Calculated properties

Compound & System & Method & Remark & 0 K thermochemical threshold energy [eV] \\
\hline
the gas-phase dissociative ionization e⁻ + MgEtCl → MgEt⁺ + Cl + 2 e⁻ & - & B2GP-PLYP-D3(BJ)//ωB97X-D3(BJ) & not checked against measurements & 11.21 \\
dissociative electron attachment to gas-phase SiH₃(NH₂) yielding H⁻ and SiH₂(NH₂) & - & B2GP-PLYP-D3(BJ)//ωB97X-D3(BJ) & not checked against measurements & 3.25 \\
the gas-phase dissociative ionization e⁻ + InH(OH) → InH⁺ + OH + 2 e⁻ & - & ωB97M-V//ωB97X-D3(BJ) & not checked against measurements & 10.43 \\
gas-phase dissociative electron attachment e⁻ + Cu(CNMe) → Cu + CNMe⁻ (as loosely held pieces) & CNMe: methyl isocyanide & PBE0-D3(BJ)//ωB97X-D3(BJ) & not checked against measurements & 1.07 \\
dissociative attachment of a free electron to ReO₃Cl (gas phase, products ReO₃⁻ and Cl) & - & ωB97M-V//ωB97X-D3(BJ) & not checked against measurements & 0.47 \\
the gas-phase dissociative electron attachment e⁻ + Al(NMe3) → Al⁻ + NMe3 & - & B2GP-PLYP-D3(BJ)//ωB97X-D3(BJ) & not checked against measurements & 0.34 \\
the gas-phase dissociative electron attachment e⁻ + Si(GeH3)(OMe)3 → Si(OMe)3⁻ + GeH3 & - & r2SCAN-D4//ωB97X-D3(BJ) & not checked against measurements & 1.86 \\
neutral loss of OH on electron ionization of gaseous TaO₂(OH) (products: TaO₂⁺ + OH + 2 e⁻) & - & B2GP-PLYP-D3(BJ)//ωB97X-D3(BJ) & not checked against measurements & 13.46 \\
gas-phase dissociative ionization e⁻ + Ru(PhEt) → Ru + PhEt⁺ + 2 e⁻ & PhEt: ethylbenzene & PBE0-D3(BJ)//ωB97X-D3(BJ) & not checked against measurements; an atom's spin-orbit lowering may be too small & 10.30 \\
gas-phase dissociative electron attachment e⁻ + Si(NMe2)4 → Si(NMe2)3 + NMe2⁻ & - & PBE0-D3(BJ)//ωB97X-D3(BJ) & not checked against measurements & 3.59 \\
SnF₄⁻/SnF₄(py) DEA channel (gas phase, intact pyridine as the neutral fragment) & py: pyridine & ωB97M-V//ωB97X-D3(BJ) & not checked against measurements & -1.18 \\
the gas-phase ion-pair formation e⁻ + CF3COMe → CF3C(O)CH2⁺ (rearranged) + H⁻ + e⁻ & parent molecule: 1,1,1-trifluoroacetone & CCSD(T)//ωB97X-D3(BJ) & not checked against measurements & 13.02 \\